When Cd$_{4}$Zn$_{4}$Te$_{3}$S$_{5}$ (Cm, no. 8) is calculated with PBEsol+D3(BJ) (remark: doubtful: it includes the strain energy of another functional's geometry), the mixing energy relative to CdZnTe$_{2}$ and CdZnS$_{2}$ in the P3m1 structure is 28.98 meV atom⁻¹.